crystal  space group  system  theory  remark  result
F-Ge(100) surface (2×1, 1 F on each dimer atom)  -  etch step (*Ge)GeF3 + H2O(g) → *GeH + GeF3(OH)(g) (H2O breaking the last Ge-Ge back bond; once the site has reacted with 2 F2), 1.28 nm² cell  RPBE//r²SCAN+rVV10  r2SCAN+rVV10 missed its lab check on barriers; a barrierless path may exist; a higher saddle may lie on the way; may include the relief of strain in an etched pit; other bonds change too; the saddle covers only a later part of the step; the saddle covers only part of the step  energy barrier for the back reaction from the adsorbed product complex 0.56 eV
Cd-substituted perovskite SrZrO3 (1 Cd on Sr sites per 8 formula units)  -  stress-free, space group Pm, pseudocubic axes a ≤ b ≤ c  PBEsol on r²SCAN+rVV10 geometries  not checked against measurements  average zirconium Born charge along a 5.87 e; average Born effective charge of Zr along the b axis 6.00 e; mean zirconium Born dynamical charge along c 5.90 e; average oxygen Born charge along a -2.77 e; average Born effective charge of O along the b axis -2.86 e; mean oxygen Born dynamical charge along c -2.79 e
Sb_Si point defect near the interface of SiO2 on Si3N4  -  1.3 Å into the amorphous SiO2 from interface 2, at a site bonded to 1 N + 3 O  HSE  one site in one model; this method missed its lab check  thermodynamic transition level ε(0/-1) relative to the valence band maximum of amorphous SiO2 3.39 eV; CTL (0/-1) depth below the a-SiO2 CBM 4.08 eV
bulk solid ScF3  Pm-3m  etch reaction ScF3(s) + 3 Htfac(g) → Sc(tfac)3(g) + 3 HF(g) (tfac = trifluoroacetylacetonate)  HSE06-D3(BJ)//r²SCAN+rVV10  only r2SCAN+rVV10 has a lab check's verdict  overall ΔE per removed atom 2.21 eV
adsorbate-free Co(0001)  -  N atom (bonded to 3 F, and to Co of the surface) of intact adsorbed NF3, coverage 1.19 per nm²  PBEsol ΔSCF on r²SCAN+rVV10 geometries  not checked against measurements; at best metastable, as a reacted form is lower  work-function-corrected N 1s binding energy shift vs. N with 3 bonded F neighbours in NF3 vapour (Φ of the adsorbate-free surface added) -4.38 eV
hydroxylated α-Al2O3(0001) (15.3 bridging OH/nm²)  -  W atom (in Cl3W; bonded to 3 Cl, and to 3 O of the surface) of the adsorbed product of the step O-H* + O-WCl4* → (O)2WCl3* + HCl (earlier: WCl5 binds at O-H and loses Cl as HCl), coverage 0.73 per nm²  r²SCAN ΔSCF on r²SCAN+rVV10 geometries  not checked against measurements; the product may have lower forms; less sure, as electrons probably drifted into a level that the hole pulls down; about the mean of a spin-split line; less sure for a transition metal in a compound  tungsten 4f7/2 core-electron binding energy shift (ΔCEBE) from W bonded to 6 F in gaseous WF6 -7.32 eV; screening term in ΔEB(W 4f7/2) relative to W bound to 6 F in WF6(g) -2.18 eV
ruthenium monosilicide (RuSi)  Pm-3m  substitutional copper impurity at the silicon site (Cu_Si), rich limits set by the pure elements or spontaneous vacancies, ignoring other compounds  PBEsol on r²SCAN geometries  not checked against measurements; may not be converged with the cell's size  heat of solution of bulk copper at the Ru-rich limit 0.04 eV; heat of solution of bulk copper at the Si-rich limit 0.96 eV
OH/H2O-terminated GaN(0001) in a 3:1 ratio over all outermost Ga atoms  -  reaction O-H* + InMe3 → O-InMe2* + CH4 (first ligand exchange), 1.05 nm² cell  transition-state theory on HSE06-D3(BJ)//r²SCAN+rVV10  r2SCAN+rVV10 missed its lab check on barriers; other bonds change too; the polar slab has an unscreened field  log10 of the rate in s⁻¹ per unoccupied site for gas-phase reactant at 1 Torr crossing the barrier at 400 °C 4.4; log10 of the rate coefficient in s⁻¹ for crossing the barrier out of the adsorbed state at 100 °C 9.4; log10 of the rate coefficient in s⁻¹ for crossing the barrier out of the adsorbed state at 200 °C 10.2; log10 of the rate coefficient in s⁻¹ for crossing the barrier out of the adsorbed state at 300 °C 10.6; log10 of the rate coefficient in s⁻¹ for crossing the barrier out of the adsorbed state at 400 °C 11.0
amorphous In-Ga oxide (In:Ga = 1:5)  -  H atom (neighbours Ga at 1.59 Å (which has 3 O), In at 2.34 Å (5 O); nearest O at 2.57 and 2.63 Å) at interstitial H (charge -1; as H on metal; nearest metals Ga at 1.6 Å, In at 2.3 Å, Ga at 3.0 Å, In at 3.1 Å and Ga at 3.2 Å)  r²SCAN  such values missed their lab check, which had only other elements; a learned potential made the glass; usually not the lowest form at this charge  ²H QCC (C_Q) 0.073 MHz; EFG asymmetry parameter η 0.10
amorphous indium gallium oxide with an atomic In:Ga ratio of 2:1  -  O atom (bonded to 3 Ga; 3.92 Å from the defect) at interstitial H (charge -1; as H on metal; nearest metals In at 1.7 Å, In at 2.7 Å, In at 2.9 Å, In at 3.3 Å and In at 3.4 Å)  LAK on r²SCAN geometries  such values missed their lab check; a learned potential made the glass; usually not the lowest form at this charge; includes a lasting rearrangement of the glass  oxygen-17 quadrupolar coupling C_Q 5.22 MHz
gaseous CH2SiMe3  -  name: trimethylsilylmethyl radical  binary-encounter-Bethe (BEB) theory on G0W0 levels//ωB97X-D3(BJ)  this method missed its lab check  maximum total EI cross section 16.2 Å²
monoclinic ZrO2  P21/c  La on Zr's site next to a vacancy of O, charge -2, spin 1/2, on the O site with 3 Zr at a mean 2.09 Å, about C1 symmetry, nucleus: Zr with 6 O at 2.05 to 2.35 Å, 3.31 Å from the atom with the most spin  r²SCAN on HSE06 geometries  not checked against measurements; the sign means little, as η is near 1  ⁹¹Zr nuclear quadrupole coupling constant (NQCC) 31.8 MHz